Calculated properties

Compound	Symmetry	Case	Method	Remark	Result	experimental value
rock-salt zirconium carbide(111)	Fm3̄m	terminated by half a plane of Zr, with C beneath	r²SCAN	-	surface energy σ 3.96 J m-2	ZrC (Fm-3m): mean surface energy = 0.9 J/m²
orthorhombic Ta₂P(100)	Pnnm	P-terminated, with Ta beneath	r²SCAN	-	vertical relaxation of surface phosphorus (negative towards the centre of the slab) -0.03 angstrom	-
Y3N2	R-3m	-	r²SCAN+rVV10	-	E_exf 145.7 meV/Å²; exfoliation energy 306 meV/atom; monolayer density of states at the Fermi level 0.35 per eV per atom; work function of the layer 3.60 eV; monolayer thickness between outermost atomic centers 5.42 angstrom	-
triclinic Na₂Ni(SeO₄)₂·2H₂O(012̄)	P1̄	H-terminated, with H, 2 O and Na beneath	r²SCAN+U	-	surface energy σ 0.29 J m-2	-
orthorhombic LiMg₂InSe₄	Pmn2₁	Mg antisite on the In site, optimal growth conditions for forming the defect	r²SCAN+rVV10 with HSE06 band edges	further charges may be stable	energy of formation for net charge +1 with the electron chemical potential at the VBM 1.35 eV; energy of formation for net charge 0 with the electron chemical potential at the VBM 1.09 eV; energy of formation for net charge -1 with the electron chemical potential at the VBM 1.92 eV	-
orthorhombic Sr₂LaCu₂GaO₇(310)	Ima2	Cu-terminated, with Cu and Sr beneath, from the bulk band edges	HSE06	-	EA 2.89 eV	-
wurtzite AlN	P63mc	Hf on Al's site next to O on N's site	HSE06	shallow levels aren't counted	highest stable charge state 2 e; q_min (most negative stable charge) -2 e	-
triclinic ScTi₉N₉(1̄21)	P1̄	ScTi₉N₉-terminated, with ScTi₉N₉ beneath	r²SCAN	-	mean tensile surface stress (τ11 + τ22)/2 4.0 N/m	-
rutile SnO2	P42/mnm	Al on Sn's site next to Ga on Sn's site	HSE06	the host may rearrange around Al_Sn–Ga_Sn(+1); a lower state of Al_Sn–Ga_Sn(+1) may be missing; shallow levels aren't counted	highest stable charge state 1 e	-
Sn₀.₃₇₅Zr₀.₆₂₅O₂	Pbcn	randomly substituted solid solution	HSE06	-	theoretical electronic band gap 5.05 eV	-
monoclinic Bi₂MgO₄(312̄)	C2/m	Bi-terminated, with O beneath, from the bulk band edges	HSE06	-	VBM depth below vacuum 5.87 eV	-
β-germanium nitride	-	interstitial Ge	r²SCAN with HSE06 band edges	further charges may be stable	emission linewidth at 300 K for hole capture by the +1 charge state 0.50 eV	-
orthorhombic SrAgScTe₃	Pnma	Sc vacancy defect	r²SCAN+rVV10 with HSE06 band edges	further charges may be stable	(+/2-) charge transition level above the VBM 0.07 eV; (+/2-) charge transition level below the CBM 1.07 eV; (2-/3-) charge transition level above the VBM 0.38 eV; (2-/3-) charge transition level below the CBM 0.76 eV	-
orthorhombic Tl₂PbCu(NO₂)₆(010)	Fmmm	terminated by half a plane of Tl₂O₄, with N beneath, from the bulk band edges	HSE06	-	VBM depth below vacuum 6.51 eV	-
tetragonal Ni₄Ir₃(101)	I4/mmm	terminated by half a plane of Ni, with half a plane of Ir, half a plane of Ni, Ir, Ni and Ni beneath	r²SCAN	-	surface energy σ 2.52 J m-2	-
SrAg2S2	P-3m1	(10-12) surface, ending in S over Ag, from the bulk band edges	r²SCAN	-	EA 3.71 eV	-